According to GAM, Cs2CaCl2I2 (100) (#139) (thickness t = 13.5 Å) has a valence band maximum below the vacuum level of 5.14 eV.
At the MACE-MPA-0 (machine-learned potential) level, neutral P_Hg in SrCaHgP2 (#36) (30-atom host supercell, chemical potentials taken from the elemental phases) shows a formation energy of 0.84 eV.
According to r2SCAN, neutral V_Hf in HfPt2NiSi4 (#6) (32-atom host supercell, chemical potentials taken from the elemental phases) has a formation energy of 1.96 eV.
At the GAM level, RbScTe2 (11-20) (#194) (thickness t = 8.5 Å) shows a theoretical lowest direct band-gap energy E_dir of 1.263 eV.
According to EV93, YNiIn (10-10) (#189) (thickness t = 19.1 Å) has a work function Φ of 2.86 eV.
According to LDA, SrBi2O4 (#12) (remark: doubtful: it includes the strain energy of another functional's geometry) has a ΔEf of -1.96 eV per atom.
At the GAM level, K2MnHgCl6 (110) (#2) (thickness t = 7.2 Å) (remark: not the ground state) shows an electron affinity χ of 3.76 eV.
At the r2SCAN level, TaNb4Ru5 (110) (#83) (thickness t = 10.1 Å) shows a work function Φ of 4.06 eV.
At the HSE06 level, C_N in Zr5Ge3N (#193) (1 out of 4) shows a substitution energy E_sub of 1.80 eV.
At the HSEsol level, Mg4Pd9AuP4 (Cm) (far pair) shows a density of electronic states g(E) within roughly 0.4 eV on either side of the Fermi level of 0.191 states/eV per atom.
According to PBEsol, WPt5Zn4 (101) (#123) (thickness t = 8.3 Å) has a density of electronic states g(E) within roughly 0.2 eV on either side of the Fermi level of 0.399 states/eV per atom.
At the HSE06+D3(BJ) level, neutral S_i in PVS4 (#2) (36-atom host supercell, chemical potentials taken from the elemental phases) (remark: doubtful: it includes the strain energy of another functional's geometry) shows a formation energy of 2.24 eV.